DFT results

formula	space group	case	method	remark	result
Sc2Co2Zn	Immm	-	SG4	-	volume 15.2 Å³ per atom
C2H8ClNOGe	P-1	P = 3 GPa	HSE06+D3	-	longest distance from H to its first shell of neighbours 1.506 Å; change in volume -19.38 %
ErLi2Au3	P4/mmm	-	PBEsol	not the ground state	largest spin moment on one atom 2.424 μB
Rb2CaMgSb2	P-4m2	-	LDA (VWN)	-	calculated smallest direct gap 1.053 eV